At the LDA level, Al/Ta co-substituted Pca2₁ Hf₀.₅Zr₀.₅O₂ (Al on 3.12% of cation sites, Ta on 3.12% of cation sites) (stress-free, one quasi-random Hf15Zr15AlTaO64 cell, uniform polarization reversal through the tetragonal structure) (remark: not checked against measurements) shows a switching barrier of 44.5 meV per formula unit, an energy of the reversed state relative to the start, with the dopants left in place of 0.6 meV per formula unit and a spontaneous polarization (half the charge switched along c) of 54.8 μC/cm². According to r2SCAN+rVV10, Pca2_1 HfO₂:Ce (6.25% of cation sites) with the dopants placed in successive adjacent cation planes perpendicular to the polar phase's c axis (stress-free, Hf30Ce2O64 cell, uniform polarization reversal through the tetragonal structure) (remark: not checked against measurements) has a switching barrier of 68.4 meV per formula unit, an energy of the reversed state relative to the start, with the dopants left in place of 0.0 meV per formula unit and a spontaneous polarization (half the charge switched along c) of 51.7 μC/cm². According to LDA, orthorhombic Pca2₁ HfO₂ ((101) film at -2% biaxial strain, uniform polarization reversal with oxygen crossing the cation planes, through Pbcm) (remark: not checked against measurements) has a switching barrier of 143.7 meV per formula unit and a spontaneous polarization (half the charge switched along c) of 66.0 μC/cm². At the HSE06 on r2SCAN+rVV10 geometries level, Hf₀.₅Zr₀.₅O₂:Al (Pca2₁, 6.25% cation-site substitution, 1.56% of O sites vacant for charge balance) ((001) film at -1% biaxial strain, one quasi-random Hf15Zr15Al2O63 cell, uniform polarization reversal through the tetragonal structure) (remark: not checked against measurements; the tetragonal structure is distorted) shows a switching barrier of 51.9 meV per formula unit. At the LDA level, polar orthorhombic (Pca21) HfO2 with Si on 6.25% of the cation sites ((111) film at +2% biaxial strain, one quasi-random Hf30Si2O64 cell, uniform polarization reversal with the polar and spacer layers swapping roles) (remark: not checked against measurements; the polar phase is strongly distorted; another path to the same state is lower) shows a switching barrier of 51.5 meV per formula unit. According to LDA, polar orthorhombic (Pca21) ZrO2 with Gd on 6.25% of the cation sites and compensating vacancies on 1.56% of the O sites ((001) film at -1% biaxial strain, one quasi-random Zr30Gd2O63 cell, uniform polarization reversal through the tetragonal structure) (remark: not checked against measurements) has a switching barrier of 23.5 meV per formula unit, an energy of the reversed state relative to the start, with the dopants left in place of 17.8 meV per formula unit and a spontaneous polarization (half the charge switched along c) of 49.7 μC/cm². At the GGA-PBEsol level, wurtzite GaN alloyed with In at 33.3% of the cation sites ((0001) film at +1% biaxial strain, one quasi-random Ga32In16N48 cell, uniform polarization reversal through the layered hexagonal structure) (remark: not checked against measurements) shows a switching barrier of 452.6 meV per formula unit, an energy of the reversed state relative to the start, with the dopants left in place of 0.1 meV per formula unit and a spontaneous polarization (half the charge switched along c) of 120.0 μC/cm². At the GGA-PBEsol level, wurtzite AlN alloyed with In at 33.3% of the cation sites ((0001) film at 0% biaxial strain, one quasi-random Al32In16N48 cell, uniform polarization reversal through the layered hexagonal structure) (remark: not checked against measurements) shows a switching barrier of 494.1 meV per formula unit, an energy of the reversed state relative to the start, with the dopants left in place of -0.2 meV per formula unit and a spontaneous polarization (half the charge switched along c) of 125.5 μC/cm². At the r²SCAN level, wurtzite AlN with Sc on 41.7% of the cation sites ((0001) film at +1% biaxial strain, one quasi-random Al28Sc20N48 cell, uniform polarization reversal through the layered hexagonal structure) (remark: not checked against measurements) shows a switching barrier of 130.3 meV per formula unit and an energy of the reversed state relative to the start, with the dopants left in place of -2.3 meV per formula unit. According to GGA-PBEsol, polar orthorhombic (Pca2_1) ZrO₂, Gd on 6.25% of cation sites, Sc on 6.25% of cation sites, compensating O vacancies on 3.12% of O sites (stress-free, one quasi-random Zr28Gd2Sc2O62 cell, lowest unconstrained path found for polarization reversal in 32 formula units) (remark: not checked against measurements; a more distorted form of the stress-free polar phase is lower) has a switching barrier of 18.0 meV per formula unit. At the HSE06 on r2SCAN+rVV10 geometries level, polar orthorhombic (Pca21) ZrO2 with Sn on 6.25% of the cation sites (stress-free, one quasi-random Zr30Sn2O64 cell, uniform polarization reversal with the polar and spacer layers swapping roles) (remark: not checked against measurements; may be too low, as this method's own top may lie elsewhere; another path to the same state is lower) shows a switching barrier of 30.6 meV per formula unit. According to GGA-PBEsol, HfO₂:(La,F) in the polar Pca2₁ phase, 3.12% cation-site La and 1.56% anion-site F (stress-free, one quasi-random Hf31LaO63F cell, uniform polarization reversal through the tetragonal structure) (remark: not checked against measurements; the tetragonal structure is distorted) has a switching barrier of 81.5 meV per formula unit, an energy of the reversed state relative to the start, with the dopants left in place of 7.9 meV per formula unit and a spontaneous polarization (half the charge switched along c) of 52.5 μC/cm².